First-principles data

crystal; symmetry; method; remark; N(E) within ~0.2 eV of EF [states/eV per atom]
orthorhombic Pd2LiCd5; Cmmm; AM05; -; 0.336
A15 V3Sb; -; DFT-LDA; doubtful: the average over energy may be far from the value at the Fermi level itself, and can even change the other way; 0.673